Calculated properties

Q: What does r²SCAN give for SnNi2Lu2 [Immm]?
A: The shear modulus μ is 38 GPa and the E-modulus is 101 GPa.

Task: estimate the GGA-PBE result for InTi2B2 [P-6m2].
Answer: shear modulus μ 118 GPa and E-modulus 280 GPa

Task: estimate the r²SCAN result for GaLa3 [Pm-3m].
Answer: shear modulus μ 17 GPa and E-modulus 44 GPa

Task: estimate the GGA-PBE result for AuLiS [P42/ncm].
Answer: shear modulus μ 12 GPa and E-modulus 34 GPa

Q: What does GGA-PBE give for TbPtGe [Pnma]?
A: The shear modulus μ is 52.6 GPa and the E-modulus is 138 GPa.

Q: What does GGA-PBE give for Rh2CaB2 [Fddd]?
A: The shear modulus μ is 53.2 GPa and the E-modulus is 143 GPa.

Task: estimate the r²SCAN result for YBO3 [Cm] (no spin).
Answer: shear modulus μ 90 GPa and E-modulus 228 GPa

Q: What does r²SCAN give for PdTiSi [P-62m]?
A: The shear modulus μ is 84.7 GPa and the E-modulus is 219 GPa.

Q: What does r2SCAN+rVV10 give for Sc3Bi2Na2F17 [P-1] (no spin)?
A: The shear modulus μ is 19.7 GPa and the E-modulus is 49.4 GPa.

Q: What does r²SCAN give for BeCaSi [P63/mmc]?
A: The shear modulus μ is 58 GPa and the E-modulus is 134 GPa.

Q: What does r2SCAN+rVV10 give for HfGeF8 [Cccm]?
A: The shear modulus μ is 27 GPa and the E-modulus is 67 GPa.

Q: What does r²SCAN give for Be12Ti4Zr5Te3 [P-62m]?
A: The shear modulus μ is 87 GPa and the E-modulus is 207 GPa.